Compound & Symmetry & System & Functional & Remark & Isotropic hyperfine parameter a for zirconium-91 [MHz] \\
\hline
monoclinic ZrO2 & P21/c & Pb on Zr's site, charge +1, spin 1/2, about C1 symmetry, nucleus: Zr with 7 O at 2.08 to 2.23 Å, 2.08 Å from the atom with the most spin & r2SCAN on HSE06 geometries & the isotropic part is numerically unsure by about 3 MHz; the isotropic part lacks core polarization; in a test radical the isotropic part was over 25% off the all-electron value & 11.2 \\
ordered Hf$_{0.5}$Zr$_{0.5}$O$_2$ & Pc, monoclinic & interstitial H paired with an Al substitutional on Zr, polar orthorhombic phase, Hf and Zr in alternate (001) planes, charge +1, spin 1/2, about C1 symmetry, nucleus: Zr with 7 O at 2.04 to 2.25 Å, 2.04 Å from the atom with the most spin & r2SCAN on HSE06 geometries & a lower, rearranged state exists; the isotropic part is numerically unsure by about 3 MHz; the isotropic part lacks core polarization; in a test radical the isotropic part was over 25% off the all-electron value & 13.1 \\